Compound, Method, Remark, Result
F-43m ScNiSb(110) on F-43m ZnS(110), r2SCAN+rVV10 with HSE06 band edges, -, valence band offset ΔEv (positive if lower in the substrate) 2.17 eV; conduction band offset ΔEc (positive if lower in the substrate) -0.870 eV
Ir (111)/Sn-terminated orthorhombic perovskite-type SrSnO₃ (010), r2SCAN+rVV10 with HSE06 band edges, -, φBn 1.41 eV
CrB (010)/Cu₂ZnSnSe₄ (100) interface, r2SCAN+rVV10 with HSE06 band edges, this method failed a lab check: a barrier's change between two metals on one substrate, φBn 0.335 eV; φBp 0.428 eV
GaAs/Al₀.₄₃₇₅Ga₀.₅₆₂₅As₀.₅₆₂₅P₀.₄₃₇₅ interface on GaAs(001), HSE06 + SOC, -, conduction band offset ΔEc (positive if lower in the first layer) 0.177 eV; valence band offset ΔEv (positive if lower in the second layer) 0.383 eV; computed energy gap of the first layer 1.30 eV; computed energy gap of the second layer 1.86 eV
"Ti (0001) deposited on GdNbO₄ (110), fit 3", r2SCAN+rVV10, this method failed a lab check: work of separation, work of separation (WoS) 2.05 J/m2
Fm-3m YP(100) on R-3m KLaTe2(01-12), r2SCAN+rVV10, this method failed a lab check: work of separation, work of separation (WoS) 0.357 J/m2
"Ni (110) deposited on t-HfO₂ (001), fit 2", r2SCAN+rVV10, this method failed a lab check: work of separation, work of separation (WoS) 1.68 J/m2
"InGaO₃ (0001)/ZnO (112̄0) stack, fit 3", r2SCAN+rVV10 with HSE06 band edges, -, valence band offset ΔEv (positive if lower in the substrate) -0.836 eV; conduction band offset ΔEc (positive if lower in the substrate) -0.0603 eV
TmOI (001)/MgGeP₂ (001) stack, r2SCAN+rVV10 with HSE06 band edges, 4f levels left out, valence band offset ΔEv (positive if lower in the substrate) -1.28 eV; conduction band offset ΔEc (positive if lower in the substrate) 0.647 eV
TiN (100) deposited on rhombohedral LaAlO₃ (112̄0), r2SCAN+rVV10, -, minimum interfacial distance 1.97 Å; interface dipole -0.230 eV
Pnma Co2Si(100) on Fm-3m Th(100), r2SCAN+rVV10, -, work of separation (WoS) 4.82 J/m2; minimum interfacial distance 2.56 Å; Φ(film) − Φ(substrate) 0.537 eV
Ru₇B₃ (0001) deposited on Au (111), r2SCAN+rVV10, -, work of separation (WoS) 3.43 J/m2; minimum interfacial distance 2.72 Å; Φ(film) − Φ(substrate) -0.575 eV
TaO₂ (100) deposited on SrN₆ (011), r2SCAN+rVV10, this method failed a lab check: work of separation, work of separation (WoS) 0.839 J/m2
Cu (111)/scheelite-type PbWO₄ (101), r2SCAN+rVV10, this method failed a lab check: a work of adhesion's change between two substrates, interfacial cleavage energy 0.630 J/m2; work of adhesion Wad (at most 2γ_metal) 0.632 J/m2; θc 131 degrees
KInTe₂ (110)/TiS₂ (0001) stack, r2SCAN+rVV10 with HSE06 band edges, -, valence band offset ΔEv (positive if lower in the substrate) 0.168 eV; conduction band offset ΔEc (positive if lower in the substrate) 1.16 eV
Co (0001)/zabuyelite-type Li₂CO₃ (001), r2SCAN+rVV10, this method failed a lab check: a work of adhesion's change between two substrates, interfacial cleavage energy 0.490 J/m2; work of adhesion Wad (at most 2γ_metal) 0.487 J/m2; θc 144 degrees